Computed values

* (11-20)-oriented 3R-CuLaO2 surface, 5.7 Å film: DFT-PBEsol valence band maximum below the vacuum level 3.3 eV
* 1T-platinum diselenide (space group P-3m1, No. 164), freestanding sheet, 4 layers: PBE+D3(BJ) energy of cleavage 0.7 J m-2
* Sn2Ca2SiGeO10 (space group C2, No. 5): DFT (LDA) E_mix (ref. CaSnSiO5 and CaSnGeO5, both C2/c) 1.962 meV/atom
* ZnHgSeTe (space group R3m, No. 160): Stillinger-Weber (force field) minimum optical phonon frequency ω_min at the Γ point (imaginary modes negative) 57.66 cm⁻¹
* thorium oxysulfide (space group P4/nmm, No. 129): DFT-r2SCAN static k value 25
* α-cristobalite SiO2 (space group P41212), Sb substituting for Si, 25% Sb: DFT-PBE computed max. energy gap near E_F 3.306 eV, computed energy gap between occupied and unoccupied states 0.430 eV; vs experiment: undoped SiO2 (phase not stated): band gap = 9.0 eV (indirect)
* Cs2O, (11-20) film, about 8 Å thick, with K for the outermost Cs: PBE+D3(BJ) computed direct band gap 0.466 eV
* (001)-oriented AgAsO2 surface (space group C2, No. 5), 18.9 Å film: WC conduction band minimum below the vacuum level 2.9 eV
* (11-20)-oriented NbSbF surface (space group R3m, No. 160), 4.6 Å film: DFT-PBEsol average nearest-neighbor distance 2.342 Å, height difference between the highest and lowest nuclei in the film 3.162 Å, minimum interatomic distance 2.113 Å
* Mg2Cd2STe3 (space group Pmm2), neutral S vacancy, 32-atom cell: HSE06@PBE computed max. energy gap near E_F 2.039 eV, computed energy gap between occupied and unoccupied states 2.039 eV
* WCoP (space group Pnma, No. 62): r²SCAN+rVV10 D(E) averaged from about 0.4 eV below to about 0.4 eV above E_F 0.554 states/eV per atom
* Al4SbAs3 (space group P-42m, No. 111), neutral As vacancy defect (Vac_As) (site 1 of 2), under +1.5% of biaxial strain in the (001) plane, 64-atom cell: DFT-HSE06 computed max. energy gap near E_F 0.332 eV, maximum local spin moment 0.029 Bohr magnetons